First-principles data

clean NiSi(010) surface (indexed in Pnma with b as the shortest axis), Ge atom (in Cl2Ge; bonded to 2 Cl, and to Ni of the surface) of reacted GeCl4 (split into Cl3Ge (on Ni and Si) and Cl (on Si)), at a coverage of 0.89/nm² by r2SCAN+rVV10 (remark: the thin slab distorts; the surface is metastable, as it has a lower form; other products may be lower) → minimum Ge–Cl bond length 2.16 Å, Ge-Cl bond length (max) 2.60 Å, d(Ge–Ni_surf) 2.27 Å, height z (z = 0 at the top heavy atom of the adsorbate-free surface) 2.1 Å
clean α-Al₂O₃(0001) surface, Ge atom (in Cl3Ge; bonded to 3 Cl, and to O of the surface) of reacted GeCl4 (split into Cl3Ge (on Al and O) and Cl (on Al)), at a coverage of 0.73/nm² by r2SCAN+rVV10 (remark: other products may be lower) → minimum Ge–Cl bond length 2.08 Å, Ge-Cl bond length (max) 2.23 Å, d(Ge–O_surf) 1.76 Å, height z (z = 0 at the top heavy atom of the adsorbate-free surface) 1.9 Å
O-precovered Ru(0001) (0.25 ML, hcp sites, 2×2), Ge atom (in Cl2Ge; bonded to 2 Cl, and to O and Ru of the surface) of reacted GeCl4 (split into Cl2Ge (on O and Ru) and 2 × Cl (on Ru)), at a coverage of 0.99/nm² by r2SCAN+rVV10 (remark: other products may be lower) → minimum Ge–Cl bond length 2.14 Å, Ge-Cl bond length (max) 2.42 Å, d(Ge–O_surf) 1.84 Å, d(Ge–Ru_surf) 2.39 Å, height z (z = 0 at the top heavy atom of the adsorbate-free surface) 1.0 Å